Calculated properties

- NH2NH on Ru(10-15) at an initial Cp coverage of 1.8 nm⁻², 1.69 nm² cell: optB88-vdW//rev-vdW-DF2 (remark: the same calculation in rev-vdW-DF2 missed its lab check on clean surfaces) formation energy w.r.t. NH3(g) + H2(g) 0.24 eV
- atomic H adsorbed on Al/Ni-terminated NiAl(110) precovered with 10.7 H per nm², 0.94 nm² cell: optB88-vdW//rev-vdW-DF2 (remark: the same calculation in rev-vdW-DF2 missed its lab check on clean surfaces) formation energy E_f with respect to gaseous H2 0.04 eV, change in adsorption energy relative to the clean surface (positive = weaker binding) 0.29 eV
- COOH adsorbed on PF3-precovered Ir(111) with 2.9 PF3 per nm², 1.03 nm² cell: optB88-vdW//rev-vdW-DF2 (remark: the same calculation in rev-vdW-DF2 missed its lab check on clean surfaces) ΔE_form with H2O, CH4 and H2 gases as the energy reference 0.86 eV, change in adsorption energy relative to the clean surface (positive = weaker binding) -0.12 eV
- SiHI2 adsorbed on Si-terminated Mo3Si(110) with 11.8 × 10¹⁴ atoms/cm² of predeposited Si, 1.35 nm² cell: r²SCAN+rVV10//rev-vdW-DF2 (remark: the same calculation in rev-vdW-DF2 missed its lab check on clean surfaces) ΔE_form with HI, SiH4 and H2 gases as the energy reference -2.62 eV
- cyclo[CH2CH2CH2CHCHCH] adsorbed on Rh(100): RPBE//rev-vdW-DF2 (remark: the same calculation in rev-vdW-DF2 missed its lab check) formation energy w.r.t. CH4(g) + H2(g) 6.03 eV
- near-interface V_C at SiO2/4H-SiC(1-100), 2.1 Å into the 4H-SiC from interface 2, at a site bonded to 4 Si, Fermi level at the VBM of 4H-SiC, against graphite: HSE06 hybrid DFT (remark: one site in one model; the defect moves or rebonds away from this site; not checked against measurements) formation energy for a defect charge of +2 0.76 eV, formation energy for a defect charge of +1 2.43 eV